Computed values

compound & symmetry & case & theory & remark & result \\
\hline
MnP-type nickel monosilicide & #62 & -1.2% biaxial strain in the (001) plane & MACE-MPA-0 (machine-learned potential) & - & strain energy per atom 2.903 meV/atom; mean in-plane stress σ$_∥$ (positive = tensile) -3.270 GPa \\
CuMnSSe & - & 2D slab & DFT (r2SCAN) & not the ground state; doubtful & E$_{vac}$ − E$_F$ 5.34 eV \\
Ti$_2$CN & #8 & - & PET-OMat-S (machine-learned potential) & - & E − E(C2/m ordering) 2.368 meV/atom \\
AlSr$_2$SbO$_6$ & #225 & at 5 GPa & PBE+D4 & - & calculated min. direct gap 2.391 eV \\